Simulation summary

With PBEsol+DMFT, we obtain for NiSe$_{6}$Ta$_{2}$ (No. 12) a maximum long-time d-shell magnetic moment in the paramagnetic phase of 0.000 μB, a max. instantaneous d moment of 0.983 μB and a quasiparticle mass enhancement of 1.030.

Calculations on InPd$_{3}$ (No. 221) with PBEsol+DMFT yield a maximum long-time d-shell magnetic moment in the paramagnetic phase of 0.028 μB, a max. instantaneous d moment of 0.672 μB and a quasiparticle mass enhancement of 1.054.